Calculated properties

| Crystal | System | Method | Remark | Result |
|---|---|---|---|---|
| Si(100)(2×1) with every dimer capped by NH<sub>2</sub> on one atom and H on the other, the NH<sub>2</sub> groups all on the same side of the row | recoil ejection of H from the surface, kick along the outward normal to the H atom, which has 1 H-Si bond to the surface and lies 0.89 Å below the highest atom, 1.18 nm² cell at 0 K | r²SCAN | this method missed its lab check on differences between elements' cohesive energies | energy required to fully detach neutral H without re-optimisation of any atomic positions 3.49 eV |
| α-cristobalite SiO2(101) with 4.9 F per nm², then modified (O replaced by 2 F: 3.7 per nm²) | recoil ejection of OSiF3 from the surface, kick along the outward normal to the group OSiF3 as a whole, which has 1 O-Si bond to the surface and whose O lies 2.54 Å below the highest atom, 1.63 nm² cell at 0 K | HSE06 on r2SCAN geometries | not checked against measurements | single-point removal energy of neutral OSiF<sub>3</sub> with no geometry optimization 6.23 eV |
| a-HfO<sub>2</sub> with OH at 6.7 per nm², then bromine-substituted (Br for OH, 6.7 per nm²) | recoil ejection of HfBr3 from the surface, kick along the outward normal to the group HfBr3 as a whole with ligands that it shared with its neighbours, which has 2 Hf-O and 1 Br-Hf bonds to the surface and whose Hf lies 2.07 Å below the highest atom, 1.19 nm² cell at 0 K | RPBE on r2SCAN geometries | not checked against measurements; a learned potential made the glass | single-point removal energy of neutral HfBr<sub>3</sub> with no geometry optimization 6.94 eV |
| initially clean Al(110) with 1.1 F atoms added per nm² | recoil ejection of AlF from the surface, kick along the outward normal to the group AlF as a whole, which has 7 Al-Al bonds to the surface and whose Al lies 1.68 Å below the highest atom, 0.90 nm² cell at 0 K | r²SCAN | this method missed its lab check on differences between elements' cohesive energies | single-point removal energy of neutral AlF with no geometry optimization 2.28 eV |